Simulation summary

AlGaIn2Te4 (No. 23) by DFT (LDA) (remark: doubtful: the cell and its end members may not have kept one structure) -> energy of mixing from In3GaTe4 and Al3GaTe4 in the I-42m structure 52.94 meV/atom